Ga4P3As [P2221], neutral P vacancy (site 1 of 3), 32-atom cell, from the pure elements; LDA (remark: doubtful: it includes the strain energy of another functional's geometry); defect formation energy: 3.51 eV
HfZr2TiO8 (hafnium zirconium titanium oxide) [C2/m], neutral Ti-on-Zr antisite defect, 36-atom simulation cell, with respect to the elemental phases; vdW-DF3-opt2 (remark: doubtful: it includes the strain energy of another functional's geometry); defect formation energy: 0.87 eV
(010)-oriented intermetallic Ca6Pd5Ag surface [Cmmm], 22.3 Å thick layer; LDA; workfunction: 2.49 eV
intermetallic Fe8CoNi [P3m1]; PBEsol; cell length a: 2.433 Å; cell length c: 19.42 Å